r2SCAN predicts that FeCo6 (C2/m, #12) has a largest local moment of 2.96 μB, a saturation magnetization of 2.15 T, an abs((N_↑ − N_↓)/(N_↑ + N_↓)) at E_F of 69 % and a magnetic energy difference ΔE = E_other − E_FM (lowest-energy other order) of 174 meV per magnetic atom.